Simulation summary

Crystal, Space group, Case, Theory, B0 [GPa]
BeHgGe2As4, P1, -, PET-OMAD-S (machine-learned potential), 64
Ca2MgZnN, P4/mmm, -, SOGGA, 57
Hf5Zn4Al, P4/mmm, -, GGA-PBEsol, 125
Pb₆SSeTe₄, Cm, -, GFN1-xTB (tight binding), 74
Al₄BNP₄, R3m, -, MACE-MPA-0 (machine-learned potential), 101
ScCsSe2, R-3m, -, PET-OMat-S (machine-learned potential), 38
TiMo₄Cu, F4̄3m, -, r²SCAN, 190
Mg₂HgZnS₄, P3m1, -, GGA-PBEsol, 62
RuGe₂, P4/mmm, same cell size and shape as RuSi₂, r²SCAN, 257
CdCr₂SnO₆, R3, -, r²SCAN, 192
CoPt₂Pd, P4/mmm, -, EAM (force field), 252
LaPdSn₄, Cmcm, -, PET-OMAD-S (machine-learned potential), 68
RuZrTaN2, R3m, -, PET-OMat-S (machine-learned potential), 256
MgLiP, P4/nmm, -, GGA-PBEsol, 60
CaPdPO₆, P312, -, r²SCAN, 131
V₃Pb, Cmcm, -, r²SCAN, 128
Hf₅Se₃S, Cm, -, MACE-MPA-0 (machine-learned potential), 83
BaIn2, P6/mmm, -, SevenNet-l3i5 (machine-learned potential), 19
Ni₃GeTe₄, I4̄2m, -, PET-OMat-S (machine-learned potential), 61
Cu₂MgGeS₂Te₂, C2, -, SevenNet-l3i5 (machine-learned potential), 59
LuTaS4, P2/m, on the lattice of ScTaS4, HSE06+D3(BJ), 57
LaPd₄Zn, P6̄m2, -, SevenNet-0 (machine-learned potential), 129
HfZr2TiN2, Pm, -, SevenNet-l3i5 (machine-learned potential), 175
Pd₃In, Pm3̄m, -, GGA-PBEsol, 173